Calculated properties

Q: What does r2SCAN+rVV10 shifted to the HSE06 gap give for C4H10N4O2 [#15]?
A: The direct-transition absorption onset at α = 1 × 10⁴ cm⁻¹ is 4.69 eV, the calculated optical absorption onset relative to Eg is 0.01 eV, the direct-transition absorption onset at α = 10 × 10⁴ cm⁻¹ is 5.54 eV, the coefficient of direct absorption for 589 nm light is 0.00 per μm and the ideal solar conversion efficiency of a 0.5 micron thick PV cell without phonon-assisted absorption is 0.0 %.

Q: What does r2SCAN+rVV10 shifted to the HSE06 gap give for C9H15BN8 [#2]?
A: The direct-transition absorption onset at α = 1 × 10⁴ cm⁻¹ is 5.92 eV, the calculated optical absorption onset relative to Eg is 0.05 eV, the direct-transition absorption onset at α = 10 × 10⁴ cm⁻¹ is 5.93 eV, the coefficient of direct absorption for 589 nm light is 0.00 per μm and the ideal solar conversion efficiency of a 0.5 micron thick PV cell without phonon-assisted absorption is 0.0 %.